Calculated properties

With HSE06+D3, we obtain for Lu2Sc2S4Br3Cl (Fmm2, No. 42) a maximum zone-centre phonon frequency ω_max of the modelled cell of 355.6 1/cm and a formation energy referenced to the Pmm2 phases of LuScS2Br2 and LuScS2Cl2 of 2.520 meV per atom.
With r2SCAN, we obtain for Cd3PbSn2Se4Te2 (C2, No. 5) a maximum zone-centre phonon frequency ω_max of the modelled cell of 149.5 1/cm.